First-principles data

CaIn<sub>2</sub>O<sub>4</sub> (space group Fd-3m) by LDA → bulk elastic modulus 140 GPa
RbLiTe (space group P-6m2) by GGA-PBEsol → bulk elastic modulus 19 GPa